Calculated properties

Li₂NpMo₂O₁₀ in P-1, triclinic; r²SCAN+U; distance between the nearest molybdenum and oxygen atoms: 1.75 Å; distance between the nearest neptunium and oxygen atoms: 1.78 Å; distance between the nearest lithium and oxygen atoms: 2.00 Å
Fe₂Rh₃Pt₂ in Cmmm, orthorhombic; r2SCAN; ⟨q_Bader⟩(Fe): 0.72 e; ⟨q_Bader⟩(Rh): -0.20 e; ⟨q_Bader⟩(Pt): -0.42 e
Li₂CaPbBr₆ in R3, rhombohedral; r²SCAN+rVV10 shifted to the HSE06 gap; n(0): 1.95; electronic part of the relative permittivity (εel): 3.82; optical constant n at 589 nm: 2.02; birefringence Δn at long wavelengths: 0.031; optical anisotropy Δn (589 nm): 0.035; Abbe value: 22
Mg₁₄AgIn in P4/mmm, tetragonal; r2SCAN; unscreened Drude ħω_p: 6.73 eV; lowest unscreened intraband plasma energy over electric-field directions: 6.61 eV; energy of the lowest plasmon mode: 10.91 eV; quasi-static Q_LSPR (−ε1/ε2) at 633 nm: 3.0; solar absorptance at zero transmittance: 11 %; visible transmittance T_vis at a film thickness of 10 nm: 24 %
BaPtH₄ in Immm, orthorhombic; r2SCAN; cell volume per atom: 14.2 A^3/atom
FeCoRh₆ in P4/mmm, tetragonal; r2SCAN; on-site magnetic moment m_Fe: 3.39 μ_B; on-site magnetic moment m_Co: 2.32 μ_B
Ti₂CoPt in P4/mmm, tetragonal; r2SCAN (remark: metallic, and in good metals electrons carry most of the heat); bulk modulus divided by modulus of rigidity: 2.49; speed of sound (longitudinal): 5.12 km s⁻¹; transverse sound velocity: 2.62 km s⁻¹; average sound velocity: 2.94 km s⁻¹; ΘD: 359 K; minimum lattice thermal conductivity κ_min: 0.97 W/m-K
Ba₆RhP₂I₃ in C2/m, monoclinic; r²SCAN+rVV10; me* at 12° from [10−1]: 1.1 mₑ; me* at 8° from [101]: 1.4 mₑ; electron effective mass along the b axis: 1.6 mₑ
YCoGa₄ in Pmma, orthorhombic; r2SCAN; Ga 4p orbital occupancy per atom: 2.1; centre of gravity of the occupied Ga 4p states with respect to the Fermi energy: -4.14 eV
Fe₅Al₃ in Im-3m, cubic; r2SCAN; reflectance (λ = 450 nm): 44 %; reflectance (λ = 550 nm): 47 %; reflectance (λ = 633 nm): 51 %; reflectance (λ = 650 nm): 53 %
RbNaScCl5 in C2/c; r²SCAN+rVV10; hole effective mass along b: 3.4 mₑ; mh* (10° from a): 4.2 mₑ; hole eff. mass (10° from ab-plane normal): 24 mₑ
TlCdCoCl₅ in C2/c, monoclinic; HSE06; calculated smallest valence-to-conduction band separation at the same k-point: 4.13 eV; calculated band gap including spin-orbit coupling: 4.03 eV